First-principles data

HSE06 run on NaNdW2O8 (sodium neodymium double tungstate) (space group #82) (remark: 4f moments left out) finished: net magnetic moment = 0.00 μB/atom
r2SCAN+rVV10 run on Ru2Si (space group #62), (001) facet finished: surface energy = 2.83 J/m2
Boltzmann equation in the hybrid HSE06+D3 run on MgSb2Se4 (space group #12), temperature: 300 finished: mean lattice thermal conductivity at 300 K by the Boltzmann equation in HSE06 = 1.88 W/(m K), lattice thermal conductivity in its worst direction at 300 K by the Boltzmann equation in HSE06 = 0.82 W/(m K), ratio of the best direction's lattice thermal conductivity to the worst's at 300 K by the Boltzmann equation in HSE06 = 4.01, mean width of the phonons, as a share of their frequency, at 300 K by the Boltzmann equation in HSE06 = 2.68 %, share of the lattice thermal conductivity that is tunnelling between modes at 300 K by the Boltzmann equation in HSE06 = 9.53 %
r²SCAN run on PtSi2 (space group Pnnm) finished: bulk modulus = 161 GPa
r²SCAN run on HgCrTeO6 (space group #149) finished: shear modulus = 34 GPa, Young's modulus = 93 GPa
r2SCAN+rVV10, from the optical spectrum run on Sc4SbS2 (space group #63) finished: plasma energy of the free electrons = 2.14 eV
r²SCAN run on Cu3Au7 (space group #123) finished: net magnetic moment = 0.00 μB/atom
HSE06 run on CuV2O6 (space group P-1) (remark: without scattering by spins) finished: lattice thermal conductivity along a at 300 K by the Boltzmann equation in HSE06 = 5.55 W/(m K), lattice thermal conductivity along b at 300 K by the Boltzmann equation in HSE06 = 4.05 W/(m K), lattice thermal conductivity along c at 300 K by the Boltzmann equation in HSE06 = 3.51 W/(m K), mean lattice thermal conductivity with one isotope of each element at 300 K by the Boltzmann equation in HSE06 = 4.17 W/(m K), lattice thermal conductivity in its best direction at 300 K by the Boltzmann equation in HSE06 = 5.83 W/(m K)
HSE06 run on Ag2SnTe2Se (space group Cmc21) finished: calculated least direct gap = 0.52 eV
Boltzmann equation in r2SCAN+rVV10 run on ilmenite-type LN (space group #148) finished: share of the lattice thermal conductivity that is tunnelling between modes at 300 K by the Boltzmann equation in r2SCAN = 14.11 %, ratio of the best direction's lattice thermal conductivity to the worst's at 300 K by the Boltzmann equation in r2SCAN = 1.22, lattice thermal conductivity in its worst direction at 300 K by the Boltzmann equation in r2SCAN = 3.24 W/(m K), mean width of the phonons, as a share of their frequency, at 300 K by the Boltzmann equation in r2SCAN = 5.28 %, mean lattice thermal conductivity at 300 K by the Boltzmann equation in r2SCAN = 3.73 W/(m K), mean lattice thermal conductivity in r2SCAN with dispersion forces at 300 K in grains of 20 nm = 2.33 W/(m K); vs experiment: LiNbO3 (R3c): thermal conductivity 4.6 W/(m K)
HSE06+D3 run on CNI (space group #160) (remark: with a line 95% as strong at 461 cm⁻¹) finished: frequency of the strongest Raman line in HSE06 = 2280 cm⁻¹
r²SCAN run on Zr3Al3N (space group #227) (remark: without scattering by electrons; metallic, and in good metals electrons carry most of the heat; the lattice part leaves out scattering by electrons, so may be too high) finished: lattice thermal conductivity along a at 300 K by the Boltzmann equation in r2SCAN = 9.55 W/(m K), lattice thermal conductivity along b at 300 K by the Boltzmann equation in r2SCAN = 9.55 W/(m K), lattice thermal conductivity along c at 300 K by the Boltzmann equation in r2SCAN = 9.55 W/(m K), mean lattice thermal conductivity with one isotope of each element at 300 K by the Boltzmann equation in r2SCAN = 9.96 W/(m K), lattice thermal conductivity in r2SCAN at 300 K in the best direction = 9.55 W/(m K)
Boltzmann equation in r2SCAN run on CuBe2GaSe4 (space group #82), temperature: 300 finished: mean lattice thermal conductivity at 300 K by the Boltzmann equation in r2SCAN = 14.65 W/(m K), lattice thermal conductivity in r2SCAN at 300 K in the worst direction = 14.28 W/(m K), ratio of the lattice thermal conductivity in r2SCAN at 300 K in the best direction to that in the worst = 1.04, mean width of the phonons, as a share of their frequency, in r2SCAN at 300 K = 0.8 %, share of the lattice thermal conductivity that is tunnelling between modes at 300 K by the Boltzmann equation in r2SCAN = 0.58 %
r²SCAN run on Zn4O3S (space group #121) finished: volume = 13.5 Å³/atom
r2SCAN+rVV10 run on Sc5Te3 (space group #193), (10-10) facet finished: work function = 3.53 eV
r²SCAN run on pabstite (BaSnSi3O9) finished: density = 4.12 g/cm³, energy above competing phases = -28 meV/atom, cohesive energy = 6.10 eV/atom